Calculations on Si(OH)3-GeH3 + NH4⁺/F⁻ (aqueous Si–Ge cleavage, SiGe cluster model) (associative route in 1 M pre-associated etchant with 3 extra explicit solvent waters) with ωB97M-V/SMD//B3LYP-D4 (remark: this method missed its lab check; ωB97M-V's barriers for Ge and SiGe are far above those from measured etch rates) yield an in vacuo electronic energy contribution to the free energy of activation at 25 °C of -67.8 kJ mol⁻¹, a continuum solvation contribution to the Gibbs energy of activation at 25 °C of 31.8 kJ mol⁻¹, a vibrational zero-point term in the activation Gibbs energy at T = 25 °C of 10.8 kJ mol⁻¹, a finite-temperature enthalpy correction to the Gibbs free energy barrier (without ZPVE) at 25 °C of -1.8 kJ mol⁻¹ and an entropic contribution (−TΔS‡) to the Gibbs free energy of activation at 25 °C of 59.2 kJ mol⁻¹.
With ωB97M-V/SMD//B3LYP-D4, we obtain for the Si-O hydrolysis step in acidic wet etching of SiO2 (modeled by the Si(OH)3-OSiH3 cluster) with aqueous H3O⁺ (6 additional explicit water molecules, 1 M etchant, associative mechanism) (remark: this method missed its lab check; probably too high, as the hydronium must stay beside the bond) an in vacuo electronic energy contribution to the free energy of activation at 25 °C of -44.3 kJ mol⁻¹, a continuum solvation contribution to the Gibbs energy of activation at 25 °C of 58.8 kJ mol⁻¹, a vibrational zero-point term in the activation Gibbs energy at T = 25 °C of 2.3 kJ mol⁻¹, a finite-temperature enthalpy correction to the Gibbs free energy barrier (without ZPVE) at 25 °C of -1.7 kJ mol⁻¹ and an entropic contribution (−TΔS‡) to the Gibbs free energy of activation at 25 °C of 57.8 kJ mol⁻¹.
With ωB97M-V/SMD//B3LYP-D4, we obtain for F⁻ attack on SiF3-CH2CH2SiH3 (a cluster representing SiC or SiCO) with Si–C cleavage in water (3 additional explicit water molecules, 1 M etchant, associative mechanism) (remark: this method missed its lab check) an in vacuo electronic energy contribution to the free energy of activation at 25 °C of 137.8 kJ mol⁻¹, a continuum solvation contribution to the Gibbs energy of activation at 25 °C of -10.3 kJ mol⁻¹, a vibrational zero-point term in the activation Gibbs energy at T = 25 °C of -9.6 kJ mol⁻¹, a finite-temperature enthalpy correction to the Gibbs free energy barrier (without ZPVE) at 25 °C of -4.6 kJ mol⁻¹ and an entropic contribution (−TΔS‡) to the Gibbs free energy of activation at 25 °C of 10.3 kJ mol⁻¹.
With ωB97M-V/SMD//B3LYP-D4, we obtain for Si–O bond cleavage in Si(OH)3-OH via acid hydrolysis with H3O⁺ in water (no further explicit waters, etchant at 1 mol/L, associative path) (remark: this method missed its lab check; with so few waters the barrier may be far off) an in vacuo electronic energy contribution to the free energy of activation at 25 °C of 8.5 kJ mol⁻¹, a continuum solvation contribution to the Gibbs energy of activation at 25 °C of 40.6 kJ mol⁻¹, a vibrational zero-point term in the activation Gibbs energy at T = 25 °C of -3.2 kJ mol⁻¹, a finite-temperature enthalpy correction to the Gibbs free energy barrier (without ZPVE) at 25 °C of 0.8 kJ mol⁻¹ and an entropic contribution (−TΔS‡) to the Gibbs free energy of activation at 25 °C of -0.6 kJ mol⁻¹.
Calculations on Si–Ge bond oxidation by aqueous H2O2/HF in the SiH(GeH3)2-GeH3 cluster model of SiGe (3 extra waters included explicitly, relative to the preassociated etchant at 1 M, multistep oxidation path) with ωB97M-V/SMD//B3LYP-D4 (remark: this method missed its lab check; ωB97M-V's barriers for Ge and SiGe are far above those from measured etch rates) yield an in vacuo electronic energy contribution to the free energy of activation at 25 °C of 93.7 kJ mol⁻¹, a continuum solvation contribution to the Gibbs energy of activation at 25 °C of -5.8 kJ mol⁻¹, a vibrational zero-point term in the activation Gibbs energy at T = 25 °C of -4.6 kJ mol⁻¹, a finite-temperature enthalpy correction to the Gibbs free energy barrier (without ZPVE) at 25 °C of 0.1 kJ mol⁻¹ and an entropic contribution (−TΔS‡) to the Gibbs free energy of activation at 25 °C of 54.9 kJ mol⁻¹.
With ωB97M-V/SMD//B3LYP-D4, we obtain for the aqueous Ga(OH)F(H2O)-NHGa(OH)2(H2O) + F⁻ reaction (Ga–N cleavage, GaN cluster model) (3 additional explicit water molecules, 1 M etchant, pathway in which the metal first binds the incoming group) (remark: this method missed its lab check; the metal has fewer neighbors than in many solids, so may react far more easily than its film; the metal may hold too few waters; ωB97M-V's barriers on metals are below measured ones; forms with a further bridge, which can be much lower, were left out) an in vacuo electronic energy contribution to the free energy of activation at 25 °C of 69.1 kJ mol⁻¹, a continuum solvation contribution to the Gibbs energy of activation at 25 °C of -11.4 kJ mol⁻¹, a vibrational zero-point term in the activation Gibbs energy at T = 25 °C of -6.5 kJ mol⁻¹, a finite-temperature enthalpy correction to the Gibbs free energy barrier (without ZPVE) at 25 °C of -0.8 kJ mol⁻¹ and an entropic contribution (−TΔS‡) to the Gibbs free energy of activation at 25 °C of 1.4 kJ mol⁻¹.
With ωB97M-V/SMD//B3LYP-D4, we obtain for the aqueous cleavage of the Ge-Ge bond of Ge(GeH3)2(OH)-GeH3 (a cluster model of germanium) by HF with H3O⁺ (3 further explicit waters, etchant at 1 mol/L, its parts already together, associative path) (remark: this method missed its lab check; ωB97M-V's barriers for Ge and SiGe are far above those from measured etch rates) an in vacuo electronic energy contribution to the free energy of activation at 25 °C of 221.8 kJ mol⁻¹, a continuum solvation contribution to the Gibbs energy of activation at 25 °C of -85.4 kJ mol⁻¹, a vibrational zero-point term in the activation Gibbs energy at T = 25 °C of 1.7 kJ mol⁻¹, a finite-temperature enthalpy correction to the Gibbs free energy barrier (without ZPVE) at 25 °C of -8.0 kJ mol⁻¹ and an entropic contribution (−TΔS‡) to the Gibbs free energy of activation at 25 °C of 16.9 kJ mol⁻¹.
Calculations on the attack of HF2⁻, accompanied by NH4⁺, that cleaves the Si–N bond of Si(CH2SiH3)(OH)2-NHSiH3 (a molecular model of SiCN) in water (associative route in 1 M pre-associated etchant with 3 extra explicit solvent waters) with ωB97M-V/SMD//B3LYP-D4 (remark: this method missed its lab check; ωB97M-V's Si-N barriers are far below those from measured etch rates) yield an in vacuo electronic energy contribution to the free energy of activation at 25 °C of 0.4 kJ mol⁻¹, a continuum solvation contribution to the Gibbs energy of activation at 25 °C of -22.7 kJ mol⁻¹, a vibrational zero-point term in the activation Gibbs energy at T = 25 °C of 21.2 kJ mol⁻¹, a finite-temperature enthalpy correction to the Gibbs free energy barrier (without ZPVE) at 25 °C of -3.5 kJ mol⁻¹ and an entropic contribution (−TΔS‡) to the Gibbs free energy of activation at 25 °C of 62.2 kJ mol⁻¹.